* YNi4Ga6(20-21) (P-6m2), no spin: r2SCAN meta-GGA γ_surf 1.30 J m⁻²
* TaCoB2 (Pnma), (112) surface, no spin: r2SCAN meta-GGA γ_surf 3.21 J m⁻²